First-principles data

formula; system; method; E_LUMO − E_vac of the slab after reaction, with any gaseous byproduct removed [eV]
OH-terminated α-cristobalite SiO2(101) with 4.9 OH nm⁻² as single silanols; "reaction O-Ti(OEt)3* + H2O → O-Ti(OH)(OEt)2* + EtOH (co-reactant's ligand exchange; following O-H* + Ti(OEt)4 → O-Ti(OEt)3* + EtOH; the grafted Ti is bonded to one O of the surface), 1.63 nm² surface cell"; HSE06-D3(BJ)//r2SCAN+rVV10; -1.70